With HSE06 ΔSCF on r²SCAN geometries, we obtain for a Ga atom (neighbours O at 1.80, 1.82 and 1.84 Å; H at 1.70 Å; nearest metal Ga at 3.11 Å; 1.7 Å from the defect) at an O vacancy holding one H (charge +1; as H on metal; the missing O was bonded to 2 Ga and 2 Zn; nearest metals Ga at 1.8 Å, Ga at 1.9 Å, Zn at 2.6 Å, Zn at 3.3 Å and Zn at 3.6 Å) in amorphous InGaZnO4 of low density (5.24 g/cm³) (remark: not checked against measurements; a learned potential made the glass; without the cell's charged background, about 0.2 eV higher per unit of positive charge) a core-level Ga 2p binding-energy shift (relative to its element's mean in the defect-free film) of 0.35 eV.